Relaxed structures from a DFT study of these cases:
- an O vacancy with 2 N in place of 2 O beside it near the interface of amorphous Al2O3 on amorphous SiO2
- an O vacancy near the interface of amorphous Al2O3 on amorphous SiO2

They can include metastable forms and reference structures, such as a clean host or a free molecule. Learned potentials proposed many of the starting structures, and made any amorphous part.

A periodic cell (Al52N2O145Si35, charge +2), relaxed in r2SCAN:
234
Lattice="11 0 0 0 11 0 0 0 24.3453" pbc="T T T"
Al 2.382 8.368 0.031
Al 5.372 0.972 0.115
Al 2.503 2.873 0.132
O 2.875 6.319 0.179
Si 7.12 7.35 0.233
O 4.183 8.686 0.349
O 1.05 1.922 0.388
Si 8.902 5.095 0.402
O 4.074 2.113 0.494
Al 6.002 4.743 0.569
O 2.345 10.255 0.613
Al 0.85 0.189 0.772
Al 10.521 2.759 0.868
O 7.659 4.292 1.145
O 9.459 1.479 1.221
O 6.068 6.474 1.173
Al 9.842 7.716 1.189
O 8.083 8.247 1.233
O 9.561 5.99 1.631
Al 3.818 9.992 1.593
O 5.127 0.172 1.738
O 1.866 7.955 1.693
O 2.659 3.649 1.782
Al 2.389 6.276 1.912
O 5.444 4.037 2.074
Al 4.185 2.866 2.172
O 10.921 3.488 2.438
O 0.581 10.839 2.526
Al 8.496 1.188 2.584
O 10.506 8.476 2.569
Al 7.412 9.013 2.817
Al 1.238 9.17 2.84
O 7.478 10.759 2.795
Al 5.442 6.718 2.895
Al 7.128 4.033 2.974
Al 10.329 5.106 2.974
O 1.216 5.485 2.963
O 5.797 8.404 2.952
O 7.076 2.202 3.106
Al 1.539 3.622 3.187
O 3.7 6.367 3.163
O 3.049 9.863 3.172
Al 5.925 0.795 3.261
O 4.406 1.945 3.67
O 8.745 4.333 3.686
O 1.661 1.934 3.903
O 6.356 5.547 3.943
Al 0.28 0.85 3.951
O 9.535 1.25 4.021
O 8.375 8.258 4.07
O 10.164 6.197 4.337
Al 10.194 7.934 4.289
O 2.729 4.008 4.511
O 0.954 8.551 4.487
Al 3.015 5.711 4.729
Al 3.83 10.29 4.666
O 5.53 10.768 4.694
Al 3.137 2.297 5.019
Al 9.083 5.104 5.301
Al 9.344 2.147 5.526
O 10.87 2.98 5.537
O 0.198 10.838 5.492
O 3.562 8.811 5.62
O 2.987 0.525 5.659
Al 6.169 5.889 5.734
Al 7.877 8.14 5.784
O 4.345 5.697 5.861
Al 1.873 8.315 5.918
O 1.908 6.558 5.978
O 8.002 9.953 6.032
O 8.396 3.543 6.113
O 8.014 6.298 6.1
O 6.097 7.676 6.074
O 9.842 8.265 6.173
Al 6.554 10.957 6.175
O 6.556 1.605 6.537
Al 9.698 10.212 6.525
Al 1.548 0.11 6.577
O 10.295 5.349 6.687
Al 4.782 8.533 6.841
O 9.403 1.006 6.88
O 3.471 2.951 6.884
Al 10.838 3.76 7.049
O 6.047 4.563 7.015
Al 7.028 3.115 7.117
O 1.66 9.473 7.335
O 5.801 9.907 7.32
Al 4.27 4.589 7.354
Al 9.681 6.774 7.509
Al 1.602 5.889 7.597
O 1.371 4.163 7.741
O 1.151 1.327 7.764
Al 2.244 2.698 8.21
O 3.243 5.887 8.278
O 8.507 7.875 8.344
Al 10.345 1.115 8.429
O 10.07 2.971 8.44
O 0.351 6.953 8.361
O 4.012 8.787 8.442
O 10.066 10.2 8.358
O 7.285 3.28 8.912
Al 2.477 9.403 8.947
O 8.882 5.565 8.96
Al 5.747 9.453 9.017
O 4.407 4.01 9.212
Al 8.902 3.878 9.331
Al 7.525 6.672 9.35
Al 9.056 9.187 9.374
O 6.048 7.77 9.462
O 5.225 0.014 9.719
O 7.526 9.924 9.861
O 1.968 2.695 10.004
Al 5.973 3.858 9.984
Al 3.409 5.334 10.017
O 2.539 10.857 9.951
Al 0.619 7.008 10.096
N 8.285 1.324 10.177
O 1.971 8.172 10.208
N 10.824 1.044 10.268
O 1.551 5.462 10.285
O 6.422 5.497 10.362
Al 6.764 0.398 10.541
O 10.207 8.052 10.744
Al 1.632 1.154 10.881
O 4.076 6.706 11.038
O 7.839 7.364 10.963
O 9.449 3.525 11.099
Al 4.091 10.822 11.097
Si 9.585 1.739 11.153
Al 5.927 7.095 11.196
O 6.138 2.777 11.349
Al 1.572 3.933 11.397
Si 3.024 7.897 11.504
O 3.337 4.191 11.744
O 3.894 9.196 11.671
Si 9.116 7.47 11.894
O 5.802 0.137 12.011
O 3.068 0.899 12.107
O 9.618 5.972 12.249
O 0.896 2.384 12.297
Si 9.219 4.454 12.565
O 9.604 1.382 12.724
O 0.967 4.948 12.681
O 2.038 7.387 12.666
O 6.101 7.82 12.789
Si 6.474 3.208 12.89
O 7.669 4.297 12.882
O 8.698 8.355 13.162
Si 3.678 4.119 13.369
Si 10.737 2.281 13.507
O 5.274 4.06 13.54
Si 6.103 0.385 13.596
Si 1.638 6.065 13.591
Si 3.222 1.13 13.75
O 6.835 1.842 13.697
O 10.032 3.716 13.717
Si 7.152 8.499 13.809
O 3.094 2.726 13.992
O 3.041 5.401 14.129
O 6.941 10.112 14.081
O 4.636 0.538 14.251
O 2.081 0.258 14.46
O 0.591 6.579 14.683
O 0.048 1.688 14.935
O 7.128 7.796 15.247
Si 1.042 0.625 15.659
Si 10.951 6.576 16.173
O 0.262 10.349 16.187
O 9.776 5.471 16.369
O 10.286 8.021 16.471
O 1.831 1.343 16.831
Si 6.897 7.88 16.854
O 1.162 6.284 17.176
O 5.407 7.358 17.192
Si 10.68 9.34 17.318
O 7.131 9.45 17.298
O 7.792 6.731 17.549
O 8.165 1.205 17.599
O 1.731 3.769 17.644
Si 8.842 5.523 17.717
O 8.201 4.02 17.912
O 3.224 8.376 17.924
O 9.467 10.016 18.111
Si 7.98 10.619 18.1
Si 1.876 2.257 18.151
Si 1.888 5.276 18.197
O 3.441 5.73 18.192
Si 4.238 7.151 18.262
O 0.719 8.939 18.464
Si 8.007 2.539 18.583
O 3.305 2.018 18.867
O 9.781 6.052 18.93
Si 2.214 9.002 19.015
O 0.745 1.768 19.226
O 6.518 2.302 19.215
O 2.58 10.532 19.281
O 7.287 10.792 19.563
O 1.156 5.297 19.65
O 9.048 2.458 19.845
O 4.74 7.252 19.818
Si 3.324 0.795 19.936
Si 6.322 0.972 20.146
O 4.827 0.396 20.215
Si 10.704 5.759 20.232
O 2.36 8.097 20.347
Si 0.798 1.402 20.827
Si 3.691 7.489 21.042
O 9.79 4.715 21.05
O 2.386 1.249 21.206
Si 9.575 3.155 21.225
O 10.998 0.081 21.282
O 10.989 6.884 21.32
O 0.038 2.576 21.631
O 6.602 1.367 21.66
O 3.388 6.162 21.903
O 4.307 8.599 22.042
O 9.884 8.981 22.138
O 8.516 2.909 22.423
Si 10.1 10.525 22.529
Si 10.995 7.873 22.581
O 8.697 0.297 22.696
Si 7.704 1.559 22.806
O 1.499 8.363 22.917
O 2.474 4.044 23.252
Si 3.428 5.331 23.285
Si 5.062 9.112 23.339
O 5.163 10.682 23.368
O 6.46 8.302 23.499
O 4.95 4.858 23.6
O 7.998 6.162 23.87
O 10.471 7.315 24.009
O 10.804 10.504 23.971
O 6.885 1.744 24.188
O 10.023 4.115 24.236

A periodic cell (Al52N2O145Si35, charge +2), relaxed in r2SCAN:
234
Lattice="11 0 0 0 11 0 0 0 24.3453" pbc="T T T"
Al 2.439 8.392 0.05
Al 2.53 2.925 0.148
Al 5.377 1.002 0.15
O 2.907 6.354 0.201
Si 7.132 7.413 0.229
O 1.082 1.956 0.365
Si 8.91 5.152 0.399
O 4.238 8.706 0.374
O 4.101 2.174 0.517
Al 6.021 4.817 0.57
O 2.423 10.281 0.596
Al 0.933 0.212 0.734
Al 10.556 2.817 0.818
O 7.671 4.343 1.139
O 9.47 1.552 1.164
O 6.082 6.543 1.176
Al 9.852 7.773 1.206
O 8.095 8.312 1.228
O 9.564 6.044 1.631
Al 3.871 10.012 1.635
O 1.895 7.992 1.701
O 5.161 0.21 1.761
O 2.655 3.713 1.791
Al 2.409 6.31 1.937
O 5.457 4.12 2.073
Al 4.197 2.955 2.185
O 10.937 3.547 2.389
Al 8.521 1.268 2.546
O 0.657 10.87 2.483
O 10.534 8.546 2.564
Al 7.412 9.105 2.801
O 7.527 10.839 2.755
O 1.181 5.541 2.942
Al 5.439 6.773 2.908
Al 1.298 9.197 2.868
Al 7.128 4.111 2.989
Al 10.335 5.151 2.971
O 5.811 8.461 2.967
O 7.12 2.28 3.118
Al 1.539 3.705 3.224
O 3.697 6.425 3.201
O 3.093 9.89 3.202
Al 5.955 0.865 3.3
O 4.444 2.027 3.652
O 8.766 4.415 3.68
Al 0.353 0.872 3.887
O 9.64 1.38 3.932
O 1.651 2.033 3.948
O 6.357 5.606 3.946
O 8.402 8.361 4.041
O 10.175 6.274 4.321
Al 10.199 8.01 4.283
O 2.784 4.102 4.476
O 0.946 8.538 4.495
Al 3.931 10.252 4.733
O 5.6 10.843 4.699
Al 3.058 5.787 4.823
Al 3.196 2.343 4.998
Al 9.411 2.423 5.341
O 10.82 3.47 5.356
Al 9.156 5.194 5.36
O 0.271 10.894 5.421
O 3.481 8.679 5.495
O 3.024 0.534 5.585
Al 7.893 8.218 5.747
Al 6.248 5.954 5.772
O 4.417 5.831 5.91
O 8.361 3.657 6.044
O 8.011 6.399 5.979
Al 1.811 8.303 5.958
O 7.986 10.053 5.96
O 1.971 6.57 6.178
O 6.143 7.762 6.207
O 9.834 8.36 6.179
Al 9.704 10.471 6.346
Al 6.483 10.965 6.431
Al 1.627 0.151 6.548
O 9.537 1.287 6.671
O 6.523 1.662 6.66
O 3.556 2.982 6.707
O 10.285 5.539 6.767
Al 4.604 8.358 6.782
Al 10.993 3.982 7.006
O 6.113 4.599 7.019
O 5.127 10.023 7.051
Al 7.115 3.164 7.152
Al 4.366 4.552 7.306
O 1.693 9.521 7.33
Al 9.849 7.027 7.631
O 1.291 1.47 7.652
O 1.554 4.235 7.69
Al 1.845 5.946 7.916
O 10.072 10.528 8.129
Al 2.519 2.798 8.227
O 7.111 10.387 8.25
Al 10.536 1.345 8.269
O 10.153 3.154 8.368
O 3.552 5.816 8.397
O 0.483 7.031 8.475
O 3.956 8.57 8.489
O 8.833 8.252 8.623
O 8.748 5.807 8.772
Al 5.576 9.553 8.778
O 7.425 3.334 8.957
O 4.33 3.574 9.022
Al 2.442 9.347 8.975
Al 8.628 9.978 8.951
Al 9.011 4.143 9.305
Al 7.791 7.119 9.44
O 6.258 8.028 9.644
O 5.178 10.907 9.835
O 1.942 2.712 9.935
Al 5.908 3.66 9.854
O 2.56 10.831 9.94
N 10.9 0.888 10.14
Al 3.748 5.309 10.169
O 1.684 5.473 10.164
Al 0.652 6.947 10.261
O 1.899 8.244 10.316
O 5.644 5.285 10.457
N 8.252 10.938 10.53
Al 6.546 0.581 10.742
Al 1.648 1.197 10.807
O 9.663 4.135 10.929
Si 9.64 0.548 11.144
O 6.166 2.379 11.139
O 4.002 6.872 11.13
Al 1.486 3.954 11.24
O 7.774 6.788 11.158
Al 5.862 7.009 11.235
O 10.28 7.489 11.155
Al 4 10.731 11.187
Si 2.902 7.955 11.642
O 3.29 4.149 11.667
O 3.623 9.286 12.021
O 3.073 0.96 12.089
Si 9.04 7.203 12.142
O 5.648 10.98 12.131
O 0.862 2.315 12.177
O 7.585 4.069 12.463
Si 9.175 4.401 12.461
O 0.863 4.905 12.592
O 9.777 0.867 12.69
Si 6.465 2.985 12.714
O 1.891 7.319 12.705
O 6.008 7.81 12.799
O 9.317 5.893 13.031
O 8.547 8.408 13.095
Si 10.707 2.084 13.336
O 5.227 3.784 13.342
Si 3.631 4.021 13.278
O 9.796 3.371 13.511
O 6.891 1.683 13.576
Si 1.577 5.956 13.561
Si 6.013 0.297 13.679
Si 3.171 1.129 13.739
Si 7.059 8.46 13.827
O 2.961 2.716 13.98
O 3.033 5.327 14.02
O 6.805 10.039 14.234
O 4.594 0.654 14.347
O 2.068 0.19 14.429
O 0.049 1.64 14.826
O 0.629 6.396 14.759
O 7.096 7.711 15.253
Si 1.011 0.596 15.598
Si 10.963 6.509 16.214
O 0.232 10.33 16.161
O 9.794 5.409 16.446
O 10.305 7.973 16.45
O 1.784 1.337 16.775
Si 6.883 7.834 16.853
O 5.402 7.301 17.219
O 1.148 6.291 17.274
Si 10.671 9.307 17.285
O 7.104 9.409 17.301
O 8.154 1.173 17.612
O 1.741 3.761 17.637
O 7.796 6.712 17.575
Si 8.837 5.501 17.762
O 3.214 8.336 17.921
O 8.185 4.001 17.958
Si 1.873 2.235 18.098
O 9.447 9.967 18.082
Si 7.965 10.575 18.092
Si 1.884 5.248 18.243
O 3.438 5.704 18.27
Si 4.233 7.126 18.291
O 0.71 8.943 18.448
Si 8.008 2.509 18.595
O 3.308 1.983 18.807
O 9.757 6.044 18.991
Si 2.204 8.988 18.994
O 0.747 1.76 19.19
O 6.524 2.273 19.239
O 2.594 10.515 19.244
O 7.283 10.752 19.564
O 1.138 5.225 19.693
O 4.739 7.287 19.841
Si 3.329 0.781 19.896
O 9.056 2.43 19.856
O 4.826 0.387 20.224
Si 6.329 0.934 20.156
Si 10.701 5.73 20.269
O 2.348 8.116 20.353
Si 0.81 1.411 20.787
O 9.763 4.702 21.086
Si 3.687 7.53 21.058
O 2.392 1.241 21.165
Si 9.585 3.133 21.23
O 10.976 0.111 21.252
O 0.019 6.84 21.369
O 0.07 2.589 21.607
O 6.63 1.337 21.666
O 3.387 6.203 21.917
O 4.296 8.642 22.063
O 9.949 8.983 22.113
O 8.555 2.852 22.441
Si 10.128 10.53 22.519
Si 0.039 7.87 22.594
O 8.697 0.239 22.721
Si 7.721 1.516 22.827
O 1.536 8.363 22.941
O 2.494 4.085 23.26
Si 3.448 5.372 23.296
Si 5.076 9.157 23.348
O 5.158 10.729 23.38
O 6.485 8.359 23.48
O 4.975 4.907 23.595
O 8.005 6.22 23.868
O 10.864 10.539 23.941
O 10.477 7.363 24.023
O 6.91 1.731 24.203
O 10.028 4.179 24.204

A periodic cell (Al52N2O145Si35, charge +3, net moment 1 μB), relaxed in r2SCAN:
234
Lattice="11 0 0 0 11 0 0 0 24.3453" pbc="T T T"
Al 2.432 8.325 0.038
Al 5.338 1.016 0.134
Al 2.526 2.958 0.145
O 2.865 6.356 0.149
Si 7.143 7.407 0.226
O 4.231 8.669 0.333
O 1.102 1.956 0.383
Si 8.918 5.138 0.407
O 4.078 2.197 0.547
Al 6.021 4.805 0.578
O 2.421 10.236 0.576
Al 0.977 0.211 0.736
Al 10.569 2.821 0.802
O 9.43 1.557 1.03
O 7.678 4.339 1.158
O 6.088 6.534 1.159
Al 9.857 7.731 1.226
O 8.108 8.287 1.239
Al 3.88 9.965 1.596
O 5.137 0.192 1.727
O 9.579 6.003 1.652
O 1.869 7.935 1.688
O 2.638 3.806 1.773
Al 2.395 6.239 1.925
O 5.456 4.131 2.09
Al 4.161 3.005 2.21
O 10.95 3.575 2.351
Al 8.509 1.268 2.451
O 0.655 10.856 2.466
O 10.514 8.558 2.562
O 7.505 10.853 2.702
Al 7.404 9.117 2.776
Al 1.278 9.164 2.838
Al 5.453 6.769 2.891
O 5.801 8.468 2.917
Al 7.134 4.108 2.998
Al 10.347 5.143 3.032
O 7.113 2.273 3.08
O 1.206 5.554 3.07
O 3.07 9.854 3.149
Al 5.931 0.876 3.231
Al 1.51 3.69 3.249
O 3.714 6.406 3.158
O 4.423 2.008 3.632
O 9.669 1.448 3.779
O 8.8 4.246 3.762
Al 0.332 0.856 3.878
O 1.646 2.003 3.925
O 6.416 5.627 3.934
O 8.38 8.506 4.089
O 10.034 6.348 4.266
Al 10.162 8.076 4.296
O 2.812 4.053 4.446
O 0.934 8.564 4.494
Al 3.866 10.289 4.648
O 5.553 10.848 4.641
Al 3.022 5.76 4.751
Al 3.176 2.333 5.009
Al 9.357 2.687 5.035
O 10.886 3.575 5.264
Al 9.095 5.348 5.394
O 0.219 10.904 5.436
O 3.482 8.797 5.544
O 3 0.529 5.587
O 4.382 5.728 5.834
Al 6.188 5.981 5.768
Al 7.81 8.302 5.763
Al 1.82 8.33 5.947
O 7.947 6.504 6.039
O 8.425 3.802 6.112
O 1.987 6.592 6.126
O 6.046 7.796 6.094
Al 6.426 0.112 6.235
O 9.817 8.47 6.217
O 7.896 10.099 6.157
O 9.427 1.404 6.362
Al 9.615 10.533 6.362
Al 1.591 0.146 6.545
O 6.503 1.768 6.559
O 3.489 2.951 6.744
O 10.31 5.69 6.722
Al 4.645 8.527 6.799
Al 10.992 4.128 6.903
O 6.082 4.629 7.043
Al 7.139 3.23 7.117
O 5.382 10.079 7.151
Al 4.324 4.528 7.273
O 1.651 9.53 7.348
O 1.194 1.514 7.581
Al 9.903 7.149 7.648
O 1.519 4.262 7.712
Al 10.392 1.578 7.822
Al 1.883 5.976 7.843
O 9.99 10.885 8.21
Al 2.426 2.778 8.287
O 10.124 3.256 8.272
O 3.559 5.827 8.38
O 0.55 7.052 8.473
O 3.98 8.661 8.46
O 8.932 8.429 8.699
O 8.792 5.935 8.753
O 7.448 3.394 8.916
Al 5.614 9.636 8.865
O 7.14 10.698 8.917
Al 2.446 9.347 8.983
O 4.238 3.569 9.069
Al 8.757 10.13 9.234
Al 9.002 4.245 9.266
Al 7.856 7.256 9.418
O 6.273 8.037 9.629
Al 5.903 3.618 9.807
O 4.992 10.909 9.879
O 1.692 2.491 10
O 2.425 10.776 10.003
Al 3.752 5.248 10.149
O 1.707 5.391 10.182
Al 0.753 6.892 10.246
O 1.995 8.173 10.293
O 5.664 5.25 10.428
Al 6.644 0.415 10.579
O 9.727 4.222 10.872
Al 1.531 0.953 11.043
O 6.224 2.312 11.038
N 8.442 10.684 10.99
O 7.852 6.855 11.132
O 10.385 7.461 11.13
Al 1.426 3.869 11.196
O 4.058 6.813 11.175
Al 5.905 6.969 11.192
Al 3.979 10.688 11.268
N 0.052 10.437 11.515
O 3.236 4.033 11.625
Si 2.932 7.887 11.653
Si 9.146 7.164 12.073
O 3.62 9.217 12.101
O 5.701 10.949 12.083
O 3.021 0.87 12.184
O 0.563 1.948 12.207
O 7.573 4.115 12.317
Si 9.426 10.299 12.254
Si 9.182 4.348 12.409
Si 6.491 2.978 12.578
O 0.819 4.709 12.63
O 1.844 7.166 12.591
O 6.206 7.846 12.745
O 8.809 8.652 12.934
O 9.311 5.878 13.017
O 5.238 3.762 13.211
Si 3.637 3.952 13.222
O 9.649 0.41 13.397
O 9.613 3.161 13.396
O 6.907 1.73 13.523
Si 10.517 1.839 13.471
Si 1.557 5.834 13.521
Si 6.058 0.342 13.606
Si 3.184 1.081 13.821
Si 7.14 8.554 13.81
O 3.002 2.674 13.996
O 3.039 5.267 13.955
O 6.953 10.123 14.163
O 4.643 0.587 14.331
O 2.082 0.2 14.572
O 0.629 6.354 14.705
O 0.117 1.796 14.959
O 7.293 7.781 15.198
Si 1.009 0.673 15.706
Si 0.009 6.51 16.182
O 0.171 10.409 16.202
O 9.847 5.409 16.442
O 10.369 7.988 16.404
Si 6.98 7.856 16.818
O 1.806 1.331 16.913
O 5.475 7.352 17.128
O 1.217 6.308 17.215
Si 10.709 9.306 17.291
O 7.182 9.429 17.257
O 7.851 6.706 17.535
O 8.249 1.159 17.652
O 1.809 3.791 17.674
Si 8.893 5.494 17.76
O 3.322 8.418 17.914
O 8.248 3.993 17.975
Si 8.03 10.561 18.113
Si 1.911 2.282 18.193
Si 1.958 5.3 18.216
O 3.509 5.765 18.201
Si 4.321 7.178 18.232
O 9.489 9.897 18.156
O 0.792 8.926 18.404
Si 8.07 2.503 18.62
O 3.337 2.024 18.916
O 9.805 6.053 18.985
Si 2.271 9.014 18.985
O 6.572 2.249 19.237
O 0.773 1.854 19.292
O 2.592 10.545 19.295
O 7.298 10.72 19.561
O 1.223 5.325 19.674
O 4.828 7.291 19.791
O 9.086 2.43 19.904
Si 3.348 0.79 19.968
Si 6.356 0.91 20.152
O 4.851 0.377 20.251
Si 10.766 5.756 20.254
O 2.419 8.103 20.322
Si 0.827 1.401 20.861
Si 3.769 7.517 21.006
O 9.888 4.691 21.08
O 0.012 0.05 21.227
O 2.409 1.224 21.248
Si 9.616 3.145 21.273
O 0.032 6.883 21.36
O 6.676 1.317 21.661
O 0.038 2.508 21.738
O 3.439 6.205 21.884
O 4.347 8.632 22.024
O 9.863 8.986 22.168
O 8.505 2.939 22.438
Si 10.125 10.534 22.484
Si 10.979 7.885 22.599
O 8.754 0.329 22.755
Si 7.726 1.576 22.843
O 1.475 8.464 22.932
O 2.497 4.084 23.222
Si 3.455 5.368 23.262
Si 5.088 9.153 23.328
O 5.139 10.728 23.372
O 6.508 8.377 23.489
O 4.97 4.896 23.605
O 8.028 6.216 23.875
O 10.883 10.55 23.924
O 10.514 7.342 24.046
O 6.871 1.762 24.196
O 10.025 4.171 24.179

A periodic cell (Al52N2O145Si35, charge +3, net moment 1 μB), relaxed in r2SCAN:
234
Lattice="11 0 0 0 11 0 0 0 24.3453" pbc="T T T"
Al 2.407 8.397 0.046
Al 5.328 1.041 0.126
Al 2.466 2.937 0.143
O 2.88 6.36 0.201
Si 7.09 7.452 0.237
O 1.017 1.964 0.36
Si 8.866 5.191 0.391
O 4.198 8.735 0.36
O 4.039 2.193 0.511
Al 5.973 4.848 0.557
O 2.365 10.296 0.582
Al 0.873 0.22 0.746
Al 10.495 2.834 0.806
O 7.627 4.383 1.133
O 9.422 1.569 1.181
O 6.033 6.573 1.169
Al 9.816 7.821 1.202
O 8.057 8.341 1.246
O 9.531 6.088 1.613
Al 3.826 10.051 1.594
O 5.126 0.235 1.737
O 1.847 7.988 1.69
O 2.584 3.724 1.794
Al 2.379 6.311 1.933
O 5.405 4.138 2.055
Al 4.137 2.979 2.173
O 10.869 3.568 2.389
O 0.615 10.868 2.496
Al 8.494 1.289 2.576
O 10.499 8.558 2.581
Al 7.384 9.127 2.829
O 7.484 10.869 2.782
Al 10.31 5.197 2.935
O 1.126 5.547 2.928
Al 5.403 6.796 2.909
Al 1.265 9.192 2.861
Al 7.073 4.137 2.964
O 5.788 8.475 2.986
O 7.093 2.318 3.114
Al 1.474 3.691 3.242
O 3.66 6.429 3.206
O 3.054 9.89 3.161
Al 5.913 0.901 3.265
O 4.402 2.038 3.631
O 8.731 4.502 3.653
Al 0.316 0.845 3.917
O 1.607 2.018 3.946
O 6.347 5.616 3.922
O 9.613 1.393 3.961
O 8.384 8.438 4.095
O 10.133 6.306 4.304
Al 10.172 8.069 4.313
O 2.721 4.099 4.471
O 0.944 8.54 4.503
Al 3.871 10.272 4.672
O 5.546 10.857 4.662
Al 3.046 5.772 4.833
Al 3.159 2.345 4.992
O 10.812 3.486 5.344
Al 9.432 2.394 5.402
Al 9.158 5.2 5.383
O 3.496 8.747 5.522
O 0.229 10.887 5.463
O 2.991 0.529 5.577
Al 6.241 5.941 5.762
Al 7.866 8.235 5.796
O 4.423 5.746 5.87
O 8.377 3.662 6.02
O 8.009 6.407 5.975
Al 1.826 8.317 5.969
O 2.001 6.587 6.186
O 6.112 7.733 6.158
O 9.838 8.388 6.213
O 7.95 10.048 6.165
Al 6.453 0.029 6.263
Al 9.687 10.441 6.476
Al 1.606 0.148 6.568
O 6.559 1.684 6.584
O 9.533 1.272 6.733
O 3.556 2.956 6.682
O 10.313 5.574 6.741
Al 4.645 8.428 6.786
Al 0.037 4.019 6.987
O 6.133 4.596 7.018
Al 7.137 3.167 7.138
O 5.362 9.995 7.122
Al 4.381 4.522 7.291
O 1.669 9.521 7.343
O 1.285 1.466 7.677
O 1.595 4.244 7.673
Al 9.87 7.041 7.654
Al 1.888 5.953 7.942
Al 2.548 2.79 8.23
Al 10.533 1.397 8.301
O 10.186 3.192 8.335
O 10.085 10.57 8.277
O 3.596 5.803 8.394
O 3.944 8.603 8.444
O 0.503 7.028 8.487
O 8.801 8.276 8.612
O 8.782 5.826 8.754
Al 5.572 9.548 8.847
O 7.104 10.61 8.838
O 7.472 3.342 8.925
O 4.339 3.53 8.981
Al 2.428 9.335 8.993
Al 8.685 9.958 9.158
Al 9.045 4.161 9.291
Al 7.788 7.11 9.43
O 6.243 7.986 9.637
Al 5.928 3.595 9.817
O 4.968 10.869 9.818
O 1.937 2.688 9.923
O 2.431 10.773 10.008
Al 3.784 5.283 10.162
O 1.709 5.452 10.15
N 10.829 0.982 10.254
Al 0.677 6.919 10.278
O 1.937 8.196 10.322
O 5.662 5.229 10.434
Al 6.602 0.359 10.508
Al 1.701 1.19 10.838
O 9.805 4.142 10.875
N 8.394 10.658 10.889
O 6.206 2.242 11.006
O 4.032 6.842 11.135
O 7.791 6.752 11.141
Al 1.502 3.943 11.223
Al 5.884 6.95 11.24
O 10.292 7.451 11.151
Al 3.995 10.677 11.243
Si 9.704 0.426 11.408
O 3.318 4.115 11.626
Si 2.922 7.913 11.661
O 5.727 10.865 12.023
O 3.114 0.954 12.096
Si 9.058 7.137 12.139
O 3.6 9.247 12.094
O 0.902 2.299 12.161
O 7.651 3.951 12.249
Si 9.223 4.33 12.389
Si 6.532 2.867 12.555
O 0.912 4.836 12.625
O 1.894 7.252 12.69
O 6.038 7.74 12.805
O 10.048 0.717 12.916
O 9.327 5.806 13.002
O 8.586 8.309 13.134
O 5.315 3.695 13.206
Si 3.723 3.982 13.223
O 6.994 1.6 13.447
Si 10.836 2.095 13.41
O 9.782 3.276 13.45
Si 6.104 0.223 13.558
Si 1.651 5.892 13.571
Si 3.259 1.116 13.741
Si 7.088 8.399 13.828
O 3.058 2.702 13.976
O 3.141 5.297 13.969
O 6.866 9.986 14.194
O 4.7 0.611 14.255
O 2.148 0.203 14.459
O 0.735 6.314 14.8
O 0.265 1.832 14.918
O 7.091 7.68 15.272
Si 1.113 0.646 15.632
O 0.215 10.424 16.125
Si 0.014 6.504 16.218
O 9.812 5.437 16.44
O 10.4 7.996 16.388
O 1.928 1.271 16.849
Si 6.889 7.824 16.866
Si 10.698 9.348 17.221
O 1.142 6.279 17.34
O 5.423 7.257 17.251
O 7.087 9.403 17.311
O 8.175 1.166 17.6
O 7.827 6.726 17.596
O 1.724 3.724 17.669
Si 8.854 5.494 17.753
O 8.198 3.995 17.93
O 3.208 8.268 17.892
O 9.444 9.937 18.03
Si 1.915 2.209 18.145
Si 7.972 10.569 18.077
Si 1.886 5.212 18.275
O 3.445 5.652 18.289
Si 4.237 7.075 18.302
O 0.742 9.026 18.396
Si 8.021 2.506 18.571
O 3.323 2.022 18.924
O 9.762 5.995 19.008
Si 2.231 8.99 18.951
O 0.764 1.684 19.197
O 6.536 2.269 19.214
O 2.703 10.496 19.184
O 7.314 10.757 19.562
O 1.15 5.188 19.733
O 9.068 2.442 19.842
Si 3.361 0.751 19.93
O 4.716 7.274 19.854
Si 6.353 0.939 20.145
O 4.86 0.375 20.26
Si 10.71 5.704 20.284
O 2.327 8.134 20.328
Si 0.813 1.364 20.794
O 9.779 4.683 21.126
Si 3.654 7.54 21.056
O 2.373 1.109 21.198
Si 9.605 3.109 21.223
O 10.875 0.149 21.306
O 0.006 6.839 21.362
O 6.646 1.383 21.647
O 0.113 2.592 21.583
O 3.336 6.219 21.916
O 4.269 8.656 22.052
O 9.934 8.985 22.082
O 8.631 2.775 22.465
Si 0.027 7.873 22.577
Si 10.055 10.519 22.57
O 8.602 0.169 22.787
Si 7.699 1.505 22.843
O 1.521 8.354 22.928
O 2.443 4.099 23.257
Si 3.406 5.38 23.287
Si 5.04 9.189 23.333
O 5.106 10.763 23.361
O 6.456 8.408 23.49
O 4.934 4.915 23.577
O 7.965 6.263 23.866
O 10.432 7.412 24.009
O 10.796 10.506 23.984
O 6.861 1.774 24.191
O 9.986 4.214 24.21
